compound	case	functional	remark	energy of solution from the gas phase (negative if energetically favourable) [eV]	ΔZPE of dissolution [eV]
normal-density amorphous SiO2 generated by bond switching	one triplet O2 molecule, lowest-energy interstitial site of one cell, centre 2.81 Å from the nearest pristine host atom, shortest nonbonded contact O···O 2.87 Å	r2SCAN+rVV10	not checked against measurements; the glass is a bond-switching model; the search can miss sites where the gas takes an electron or reacts; a structure isn't fully relaxed	-0.32	0.03